DFT results

## LiS [P63/mmc], +4.5% biaxial strain in the (0001) plane, other dimensions held
vdW-DF3-opt1 results
hole effective mass mh* harmonically averaged over directions: 0.896 m0